1. Aurivillius-phase BBN: r2SCAN meta-GGA median energy of optical transitions 6.445 eV
2. HfSn$_4$S$_4$Se$_6$ [P3m1, trigonal]: optPBE-vdW median energy of optical transitions 3.898 eV
3. CP2OSe2 [P212121]: MS1 median energy of optical transitions 3.754 eV
4. Rb2VSeCl5 [I4mm]: GGA-PBEsol median energy of optical transitions 3.001 eV